a-SiO₂ (4.1 OH/nm²), C atom (in C4H12N2Zr; bonded to 3 H and N; one of 4 alike) of the adsorbed product of the step O-H* + O-Zr(NMe2)3* → (O)2Zr(NMe2)2* + HNMe2 (earlier: Zr(NMe2)4 binds at O-H and loses NMe2 as HNMe2), surface concentration Γ = 0.69 nm⁻²
functional: PBEsol ΔSCF on r2SCAN+rVV10 geometries
remark: not checked against measurements; one small patch, and a learned potential made the glass; the surface is metastable, as it has a lower form; the product may have lower forms
C 1s BE shift relative to the average over 8 C atoms with 3 H and one N neighbor in free Zr(NMe2)4 molecules: 0.26 eV